DFT results

Fe2IrPt intermetallic in Cmmm by r2SCAN + SOC => magnetocrystalline anisotropy K 0.42 MJ/m³, magneto-crystalline anisotropy energy E_MCA 0.072 meV per magnetic atom
Cr2AgAu9 intermetallic in P4/mmm by r2SCAN + SOC => magnetocrystalline anisotropy K 0.22 MJ/m³, magneto-crystalline anisotropy energy E_MCA 0.14 meV per magnetic atom
MnSn3Se4 (manganese tin selenide) in Cmmm by r2SCAN + SOC => magnetocrystalline anisotropy K 0.028 MJ/m³, magneto-crystalline anisotropy energy E_MCA 0.035 meV per magnetic atom
VRhAs in P-62m by r2SCAN + SOC => magnetocrystalline anisotropy K 0.29 MJ/m³, magneto-crystalline anisotropy energy E_MCA 0.079 meV per magnetic atom
kagome Fe3Sn2 by r2SCAN + SOC => magnetocrystalline anisotropy K -0.83 MJ/m³, magneto-crystalline anisotropy energy E_MCA -0.14 meV per magnetic atom
Ni6RhCu in Fmmm by r2SCAN + SOC => magnetocrystalline anisotropy K 0.36 MJ/m³, magneto-crystalline anisotropy energy E_MCA 0.028 meV per magnetic atom, μ₀H_a 1.3 T, κ (magnetic hardness) 0.97, theoretical limit of the magnetic energy product (BH)_max 95 kJ/m³
Ni2IrAu intermetallic in P4/mmm by r2SCAN + SOC => magnetocrystalline anisotropy K -6.26 MJ/m³, magneto-crystalline anisotropy energy E_MCA -0.69 meV per magnetic atom
TaMnNiPt intermetallic in Pmmm by r2SCAN + SOC => magnetocrystalline anisotropy K 2.76 MJ/m³, magneto-crystalline anisotropy energy E_MCA 0.95 meV per magnetic atom, μ₀H_a 17 T, κ (magnetic hardness) 4.56, theoretical limit of the magnetic energy product (BH)_max 33 kJ/m³
MgVBO4 in Cmcm by r2SCAN + SOC => magnetocrystalline anisotropy K 0.066 MJ/m³, magneto-crystalline anisotropy energy E_MCA 0.026 meV per magnetic atom
SrPdIrO6 (strontium palladium iridium oxide) in P-31c by r2SCAN + SOC (remark: may be wrong, to judge by measurements) => magnetocrystalline anisotropy K 27.1 MJ/m³, magneto-crystalline anisotropy energy E_MCA 21 meV per magnetic atom
VBi intermetallic in Pmma by r2SCAN + SOC => magnetocrystalline anisotropy K 1.17 MJ/m³, magneto-crystalline anisotropy energy E_MCA 0.34 meV per magnetic atom
Li2MnIrO6 (lithium manganese iridium oxide) in C2 by r2SCAN + SOC => magnetocrystalline anisotropy K 20.1 MJ/m³, magneto-crystalline anisotropy energy E_MCA 6.5 meV per magnetic atom